DFT results

compound  symmetry  system  theory  remark  ΔE_sub [eV]
RhGe₄  P3₁21  Al_Ge defect (site 1 of 3), 1/24 substitution  r2SCAN  -  -0.69
YScAgZn  F-43m  Hg substituting for Zn, 1 in 8  PBEsol  -  -0.49
Sc₂GeSb₂Te₇  P3̄m1  P_Te defect (next to 3 Sc), 1/21 substitution  PET-OMAD-S (machine-learned potential)  doubtful: it includes the strain energy of another functional's geometry  0.97
Mg₃Ir₂Cu  C2/m  Au_Ir defect, 1/8 substitution  r2SCAN  -  -0.34
Y₆Ge₂SbSe₃  P1̄  I_Se defect (site 2 of 2), 1/12 substitution  MACE-MPA-0 (machine-learned potential)  -  1.62
ScTiAg₄  P4/mmm  Pd_Ag defect (next to 5 Ag, 4 Sc and 1 Ti), 1/16 substitution  PBEsol  -  -0.99
Mg₃HfAu₄  P4/mmm  Cd_Mg defect (site 1 of 2), 1/12 substitution  HSE06  -  0.69
CoNiAs  F4̄3m  Pd_Co defect, 1/8 substitution  OFR2  doubtful: it includes the strain energy of another functional's geometry  0.12
Rh₂S₃  Pbcn  O_S defect (site 1 of 2), 1/24 substitution  r²SCAN+rVV10  -  0.27
K₃NO₃  I4cm  Cl_O defect (6-fold site), 1/12 substitution  SevenNet-l3i5 (machine-learned potential)  -  -1.60
Cs₂KRhF₆  Fm3̄m  Na_K defect, 1/4 substitution  HSE06  doubtful: it includes the strain energy of another functional's geometry  0.35
NbVCo₂  P4/mmm  Ni_Co defect, 1/16 substitution  PBEsol  -  0.12
In₂Al₃PAs₄  P1  Te_P defect, 1/4 substitution  r²SCAN+SOC  doubtful: it includes the strain energy of another functional's geometry  1.43
Mn₄As₆S₃  R3m  P_As defect (site 2 of 4), 1/12 substitution  LDA  doubtful: it includes the strain energy of another functional's geometry  -0.45
Ga2Al2As3Sb  Cmm2  Si substituting for As (site 1 of 2), 1 in 12  WC  doubtful: it includes the strain energy of another functional's geometry  1.46
MgCu2-type PuAl₂  -  Hf_Pu defect, 1/16 substitution  PBEsol+D3(BJ)-ATM  -  0.09
scheelite-type ZrSiO₄  -  C_O defect, 1/16 substitution  MACE-MPA-0 (machine-learned potential)  -  7.60
In₃GaSe₂S₂  P3m1  Zn_In defect (site 4 of 6), 1/18 substitution  MACE-MPA-0+D3(BJ) (machine-learned potential)  -  0.36
chalcopyrite ZnSnP₂  I4̄2d  Zr_Sn defect, 1/8 substitution  r2SCAN  -  -1.06
Ruddlesden–Popper Sr₃Ti₂O₇  I4/mmm  Ni_Ti defect, 1/4 substitution  rSCAN  doubtful: it includes the strain energy of another functional's geometry  8.11
Ni5InTe  P4/mmm  I substituting for Te, 1 in 4  rev-vdW-DF2  doubtful: it includes the strain energy of another functional's geometry  1.08
MgZnSSe  Cm  Al_Zn defect (site 1 of 3), 1/9 substitution  PBEsol  doubtful  0.86
Ga2S3  Cm  Ge substituting for Ga (site 4 of 4), 1 in 12  LDA  doubtful: it includes the strain energy of another functional's geometry  2.02
Y₄IrTe₃  Cmmm  Sc_Y defect (next to 2 Ir and 4 Te), 1/16 substitution  SevenNet-0 (machine-learned potential)  -  0.25
InSbF₆  C2/m  Pb_In defect, 1/4 substitution  r2SCAN  doubtful: the cells may differ in a second way, such as a distortion that only some of them made, so their differences needn't come from the stated change  1.90
Ti5VC2N4  Cm  W substituting for Ti (site 4 of 5), 1 in 15  MACE-MPA-0 (machine-learned potential)  -  3.13
A15 Ta₃Au  -  Mg_Au defect, 1/8 substitution  PET-OMat-S (machine-learned potential)  -  1.31
CoPdCuSn  P3m1  Ni_Co defect, 1/9 substitution  r2SCAN  -  -0.96
LaCu4Ga  F-43m  Zn substituting for Cu, 1 in 16  optPBE-vdW  -  0.22
W₂VReS₈  Pmm2  Br_S defect (site 4 of 4), 1/16 substitution  r²SCAN+D3(BJ)  -  1.32
MgHfPd2  P63/mmc  Au substituting for Pd, 1 in 16  r²SCAN+SOC  doubtful: it includes the strain energy of another functional's geometry  0.11
Ba3LaTe4  Cmmm  Ca substituting for Ba (site 1 of 2), 1 in 12  r2SCAN  -  0.98